Computed values

* gaseous Ti(C6H6)2, 10 Pa in 100 Pa N2: unimolecular rate theory on CCSD(T)//PBE0-D3(BJ) (remark: the same calculation in ωB97M-V missed its lab check on main-group rates; the fastest channel needs a change of spin, so may be far slower; the program warned about an electronic state; a ground state's spin is unsure) log10 of an upper bound on the total one-step unimolecular decomposition rate in s⁻¹ (100 °C) -29.5, log10 of an upper bound on the total one-step unimolecular decomposition rate in s⁻¹ (200 °C) -18.9, log10 of an upper bound on the total one-step unimolecular decomposition rate in s⁻¹ (300 °C) -12.1, log10 of an upper bound on the total one-step unimolecular decomposition rate in s⁻¹ (400 °C) -7.3, temperature at which an upper bound on the total one-step unimolecular decomposition rate reaches 0.01 s⁻¹ 560 °C
* fluorinated wurtzite ZnO(10-10) with 11.9 F per nm², O atom (bonded to H and C; donating an H bond to F) of intact adsorbed HCOOH, at a coverage of 0.75/nm²: r2SCAN ΔSCF on r2SCAN+rVV10 geometries (remark: its lab check passed, but had no case like this; the surface is metastable, as it has a lower form; at best metastable, as a reacted form is lower) core-level O 1s binding energy (from the vacuum level of the adsorbate-free surface, calibrated to one measured line) 540.46 eV, core-level O 1s binding-energy shift (relative to the substrate's own line) 3.29 eV, initial-state part of the O 1s shift (relative to the substrate's own line) 1.12 eV, final-state (screening) part of the O 1s shift (relative to the substrate's own line) 2.17 eV
* tetragonal AlInP2 [P-4m2, tetragonal], niobium replacing aluminum (Nb_Al): r2SCAN meta-GGA Bader charge of the Nb atom (defect charge +2) 1.62 e, Bader charge of the Nb atom (defect charge +1) 1.50 e, Bader charge of the Nb atom (defect charge 0) 1.35 e, Bader charge of the Nb atom (defect charge -1) 1.19 e
* cassiterite (tin(IV) oxide), cadmium replacing tin (Cd_Sn), charge -1, spin 1/2, about C2h symmetry, nucleus: Sn with 6 O at 1.99 to 2.08 Å, 2.04 Å from the atom with the most spin, mean of 2 alike: PBEsol on HSE06 geometries (remark: the isotropic part lacks core polarization) isotropic ¹¹⁹Sn hyperfine coupling a 115 MHz, axial ¹¹⁹Sn hyperfine coupling b (A∥ = a + 2b) 0.94 MHz